optB86b-vdW predicts that Y2AsN (space group P4/mmm) (remark: doubtful: the cell and its end members may not have kept one structure) has an energy of mixing ΔE_mix (reference states: YN and YAs, both in space group Fm-3m) of 462.5 meV atom⁻¹. vdW-DF-cx gives Ti3InB4 (space group Pmmm) (at the lattice parameters of Sc3InB4) a D(E) averaged from about 0.2 eV below to about 0.2 eV above EF of 0.445 states/eV per atom. DFT-LDA gives ordered AlP0.4As0.4Sb0.2 (space group R3m) an average volume per atom of 22 Å3/atom. HSE predicts that Ru4NiPd3P4 (space group P-43m) has an average volume per atom of 14 Å3/atom. HSE predicts that LuCoZn (space group Imma) has an average volume per atom of 16 Å3/atom. CHGNet 0.3.0 (machine-learned potential) gives NbPt2 (space group Immm) (+1% uniaxial deformation along [010]) (remark: doubtful: it relaxed to a cell whose proportions differ from the given one's by over 8%) an elastic strain energy of 0.103 meV atom⁻¹ and a uniaxial normal stress (compression negative) of 0.176 GPa. GGA-PBEsol gives Ga3B2As4Sb (space group Imm2) a B0 of 84 GPa. r2SCAN+D3(BJ) gives ordered Cs1.5Rb0.5Se (space group P-4m2) an electron effective mass of 0.34 mₑ. MS0 gives HfZr2Ni3 (space group P4/mmm) an average volume per atom of 16 Å3/atom. PET-OMat-S (machine-learned potential) predicts that Nb5Hf (space group C2/m) (-1% uniaxial deformation along [100]) (remark: without LO-TO splitting) has a maximum zone-center phonon frequency (no LO-TO splitting) of 189 cm^-1. GFN1-xTB (tight binding) gives Si5Sn (space group P3m1) a lowest ω_opt(Γ) (< 0 if imaginary) of 51.49 cm^-1. r²SCAN gives Ta8Hg (space group I4/mmm) a mass per unit volume of 16.68 g cm⁻³, a ⟨dNN⟩ of 2.843 Å, an a of 9.745 Å, a unit cell dimension c of 3.455 Å and an average of the 14 shortest interatomic distances from the Hg site of 3.086 Å.